Calculated properties

When holes in SnS2 in Fd-3m is calculated with r²SCAN+SOC, the (S²σ/τ)_max at room temperature is 75 ×10¹⁰ W/(m K² s), the (S²σ/τ)_max at T = 600 K is 100 ×10¹⁰ W/(m K² s) and the (S²σ/τ)_max at T = 900 K is 110 ×10¹⁰ W/(m K² s).